Simulation summary

SnSi$_{3}$ (P3m1, trigonal), -0.8% biaxial strain in the (0001) plane by GFN1-xTB (tight binding) → strain-induced change in total energy 1.424 meV atom⁻¹, average of the two in-plane principal stresses (tension taken as positive) -1.187 GPa
InAlP$_{2}$ (P$\bar{4}$m2, tetragonal), -2.4% uniaxial strain along [100] by DFT (r2SCAN) → strain-induced change in total energy 4.916 meV atom⁻¹, uniaxial stress (+ tensile, − compressive) -2.846 GPa
Nb2AlC MAX phase (P63/mmc), +3.6% uniaxial strain along [0001], other dimensions held by PET-OMAD-S (machine-learned potential) → strain-induced change in total energy 15.77 meV atom⁻¹, uniaxial stress (+ tensile, − compressive) 9.227 GPa
GeSSe (P3m1), -1.5% uniaxial strain along [0001] by PBEsol+D3 → strain-induced change in total energy 0.731 meV atom⁻¹, uniaxial stress (+ tensile, − compressive) -0.525 GPa
rocksaline MgMoN$_{2}$, +2% biaxial strain in the (0001) plane by DFT-PBE → strain-induced change in total energy 15.27 meV atom⁻¹, average of the two in-plane principal stresses (tension taken as positive) 11.85 GPa
wurtzite gallium mononitride, -1.5% biaxial strain in the (0001) plane by DFT-PBEsol → strain-induced change in total energy 7.179 meV atom⁻¹, average of the two in-plane principal stresses (tension taken as positive) -6.804 GPa
caesium auride (Pm$\bar{3}$m, cubic), -2.4% uniaxial strain along [001] by MACE-MPA-0 (machine-learned potential) → strain-induced change in total energy 1.232 meV atom⁻¹, uniaxial stress (+ tensile, − compressive) -0.394 GPa
antiperovskite Na$_{3}$OCl, +1% biaxial strain in the (001) plane by DFT (r2SCAN) → strain-induced change in total energy 0.993 meV atom⁻¹, average of the two in-plane principal stresses (tension taken as positive) 0.835 GPa
antifluorite dimagnesium silicide, -0.75% biaxial strain in the (001) plane by DFT (LDA) → strain-induced change in total energy 1.225 meV atom⁻¹, average of the two in-plane principal stresses (tension taken as positive) -1.077 GPa
HfSiC$_{2}$ (R3m, rhombohedral), +2% uniaxial strain along [0001], other dimensions held by DFT-PBEsol → strain-induced change in total energy 5.629 meV atom⁻¹, uniaxial stress (+ tensile, − compressive) 7.171 GPa
CsCl-type cobalt monoaluminide, -1.6% biaxial strain in the (001) plane by EAM (force field) → strain-induced change in total energy -0.762 meV atom⁻¹, average of the two in-plane principal stresses (tension taken as positive) 3.563 GPa
Li2O (Fm-3m), -2% biaxial strain in the (001) plane by PET-OMAD-S (machine-learned potential) → strain-induced change in total energy 4.531 meV atom⁻¹, average of the two in-plane principal stresses (tension taken as positive) -4.751 GPa
InGaN$_{2}$ (R3m, rhombohedral), +1.2% uniaxial strain along [0001] by DFT-PBEsol → strain-induced change in total energy 1.570 meV atom⁻¹, uniaxial stress (+ tensile, − compressive) 3.310 GPa
cubic cadmium difluoride, +1.6% biaxial strain in the (001) plane by DFT (LDA) → strain-induced change in total energy 3.781 meV atom⁻¹, average of the two in-plane principal stresses (tension taken as positive) 3.348 GPa
zinc-blende aluminium arsenide, +3% uniaxial strain along [001] by LAK → strain-induced change in total energy 5.866 meV atom⁻¹, uniaxial stress (+ tensile, − compressive) 2.740 GPa
β-cristobalite silicon(IV) oxide (I$\bar{4}$2d, tetragonal), +1.5% biaxial strain in the (001) plane by non-SCC DFTB (tight binding) → strain-induced change in total energy 0.782 meV atom⁻¹, average of the two in-plane principal stresses (tension taken as positive) 0.593 GPa
LaAuGe (P6$_{3}$mc, hexagonal), +1.6% uniaxial strain along [0001], other dimensions held by DFT-PBEsol → strain-induced change in total energy 1.775 meV atom⁻¹, uniaxial stress (+ tensile, − compressive) 1.425 GPa
indium metal (I4/mmm, tetragonal), +1% biaxial strain in the (110) plane by DFT (r2SCAN) (remark: doubtful) → strain-induced change in total energy -0.288 meV atom⁻¹
alpha-elemental tin, -0.8% uniaxial strain along [110] by PET-OMAD-S (machine-learned potential) → strain-induced change in total energy 0.388 meV atom⁻¹, uniaxial stress (+ tensile, − compressive) -0.437 GPa
GeSi3 (P-4m2), +2.4% biaxial strain in the (110) plane by GFN1-xTB (tight binding) → strain-induced change in total energy 9.643 meV atom⁻¹, average of the two in-plane principal stresses (tension taken as positive) 2.758 GPa
zinc-blende aluminum monophosphide (F$\bar{4}$3m, cubic), +0.75% shear strain between [001] and [110] by DFT-PBEsol → strain-induced change in total energy 0.213 meV atom⁻¹, shear stress τ 0.444 GPa
C (R-3m), -1.2% biaxial strain in the (0001) plane by DFT (LDA) → strain-induced change in total energy 11.14 meV atom⁻¹, average of the two in-plane principal stresses (tension taken as positive) -16.27 GPa
B1 calcium monoselenide, +2% biaxial strain in the (001) plane, other dimensions held by DFT-PBE → strain-induced change in total energy 7.027 meV atom⁻¹, average of the two in-plane principal stresses (tension taken as positive) 2.193 GPa
GaAlN2 (P3m1), +2% biaxial strain in the (0001) plane by rSCAN → strain-induced change in total energy 12.13 meV atom⁻¹, average of the two in-plane principal stresses (tension taken as positive) 8.885 GPa